compound	case	functional	remark	result
zinc blende ZnO with Ti on 4.17% of the cation sites and compensating vacancies on 4.17% of the cation sites	stress-free, one quasi-random Zn44Ti2O48 cell	r2SCAN+rVV10	-	V per cation 23.44 Å^3
polar orthorhombic Pca21 phase of HfO$_2$ with selenium on 1.56% of the anion sites	unstrained Hf$_{32}$O$_{63}$Se supercell	r2SCAN+rVV10	-	V per cation 33.48 Å^3; mean polar displacement of the anions from their fluorite sites 0.302 angstrom
planar-constrained hexagonal h-Al$_{0.67}$Sc$_{0.33}$N with 4.17% of the cations replaced by Zn and 4.17% by Si	zero stress, one Al$_{28}$Sc$_{16}$Si$_2$Zn$_2$N$_{48}$ special quasirandom structure (SQS)	r2SCAN+rVV10	-	V per cation 21.82 Å^3; c/a lattice parameter ratio 1.249
zinc-blende-type Al$_{0.75}$Sc$_{0.25}$N alloyed with Zn and Hf at cation fractions of 8.33% and 8.33%, respectively	zero stress, one Al$_{28}$Sc$_{12}$Hf$_4$Zn$_4$N$_{48}$ special quasirandom structure (SQS)	r2SCAN+rVV10	-	V per cation 23.61 Å^3
antipolar orthorhombic (Pbca) HfO2 with La on 6.25% of the cation sites and compensating vacancies on 1.56% of the O sites	clamped to the polar phase's (001) plane at -1% biaxial strain, in its own lowest orientation, one quasi-random Hf30La2O63 cell	r2SCAN+rVV10	-	V per cation 33.28 Å^3; in-plane film stress, averaged over the two in-plane directions (tensile > 0) -3.0 GPa
polar orthorhombic HfO$_2$ (space group Pca2_1) with 6.25% of the cations replaced by Al and 6.25% by Nb	biaxially strained (-2%) (001) film, single Hf$_{28}$Al$_2$Nb$_2$O$_{64}$ SQS, coherent polarization reversal through the tetragonal structure	r2SCAN+rVV10	the tetragonal structure is distorted	volume per cation at the transition state 31.92 Å^3; computed E$_g$ (at the transition state) 3.6 eV
Ca-doped wurtzite ZnS with Ca on 8.33% of cation sites	cell relaxed to zero stress, single Zn$_{44}$Ca$_4$S$_{48}$ SQS, all units switched together via the layered hexagonal phase	r2SCAN+rVV10	-	volume per cation at the transition state 40.23 Å^3; c/a ratio at the saddle point 1.456; computed E$_g$ (at the transition state) 2.0 eV
polar orthorhombic Pca21 phase of Hf$_{0.5}$Zr$_{0.5}$O$_2$ with selenium on 1.56% of the anion sites	zero stress, one Hf$_{16}$Zr$_{16}$O$_{63}$Se special quasirandom structure (SQS)	r2SCAN+rVV10	-	V per cation 33.95 Å^3; mean polar displacement of the anions from their fluorite sites 0.285 angstrom
planar-constrained hexagonal h-AlN with 8.33% of the cations replaced by Ca and 8.33% by Hf	epitaxial constraint: wurtzite-phase (0001), biaxial strain -2%, single quasirandom configuration, Al$_{40}$Ca$_4$Hf$_4$N$_{48}$	r2SCAN+rVV10	-	V per cation 20.06 Å^3; c/a lattice parameter ratio 1.498; in-plane film stress, averaged over the two in-plane directions (tensile > 0) -39.6 GPa
AlN in the flat-layer P6_3/mmc-type hexagonal structure (planarity imposed), cation sites 6.25% occupied by Hf and 2.08% vacant for charge neutrality	epitaxial constraint: wurtzite-phase (0001), biaxial strain +1%, single quasirandom configuration, Al$_{44}$Hf$_3$N$_{48}$	r2SCAN+rVV10	-	V per cation 19.26 Å^3; c/a lattice parameter ratio 1.396; in-plane film stress, averaged over the two in-plane directions (tensile > 0) -22.6 GPa
6.25 cat% Y-doped polar orthorhombic HfO$_2$ (Pca21) with charge-compensating vacancies on 1.56% of the oxygen sites and dopants sequentially filling neighboring cation layers perpendicular to the c axis	lowest unconstrained ferroelectric switching pathway identified for 32 f.u., Hf$_{30}$Y$_2$O$_{63}$ supercell, zero external stress	r2SCAN+rVV10	-	volume per cation at the transition state 33.48 Å^3; computed E$_g$ (at the transition state) 4.3 eV
wurtzite-type Al$_{0.67}$Sc$_{0.33}$N with zinc substituted on 8.33% and hafnium on 8.33% of the cation sites	cell relaxed to zero stress, single Al$_{24}$Sc$_{16}$Hf$_4$Zn$_4$N$_{48}$ SQS, all units switched together via the layered hexagonal phase	r2SCAN+rVV10	-	volume per cation at the transition state 22.93 Å^3; c/a ratio at the saddle point 1.269; computed E$_g$ (at the transition state) 1.4 eV
wurtzite-type GaN with zinc substituted on 16.7% and germanium on 16.7% of the cation sites	zero stress, single Ga$_{32}$Zn$_8$Ge$_8$N$_{48}$ SQS, lowest-energy unconstrained switching path found, 48 f.u. reversed	r2SCAN+rVV10	-	volume per cation at the transition state 23.18 Å^3; c/a ratio at the saddle point 1.649; computed E$_g$ (at the transition state) 1.2 eV